Simulation summary

formula & symmetry & case & theory & remark & workfunction [eV] \\
\hline
CrPt$_{3}$(0001) slab & P6$_{3}$/mmc & 11.2 Å film & HSE06 & doubtful: the cells may be in different spin or electronic states, so their differences needn't come from the stated change & 5.21 \\